single Re atom on S-deficient freestanding monolayer 1T-HfS2, with a closest pair of S atoms removed from the top and bottom surfaces by r²SCAN+rVV10 (remark: this method missed its lab check) => energy relative to bulk Re at its deepest site 2.30 eV, energy at the through-sheet saddle point with respect to bulk rhenium 3.68 eV, relative energy of the deepest site (zero: adatom on pristine sheet) -1.83 eV, energy relative to an adatom on the pristine sheet at the transition state for passing through -0.44 eV